DFT results

[TASK] Si_C near the 4H-SiC(1-100)/SiO2 interface, 0.7 Å into the 4H-SiC from interface 1, at a site bonded to 4 Si (remark: one site in one model; one charge is only metastable; includes a wider rearrangement of the stack; the same calculation in HSE06 missed its lab check): +4/+3 trap level above the valence band edge of 4H-SiC = -0.71 eV, +3/+2 trap level above the valence band edge of 4H-SiC = -0.61 eV